Q: What does SevenNet-0 (machine-learned potential) give for Ca4MgTe4S in Immm (remark: doubtful: the cell and its end members may not have kept one structure)?
A: The mixing energy relative to Ca4MgS5 and Ca4MgTe5 in the Immm structure is 31.35 meV per atom.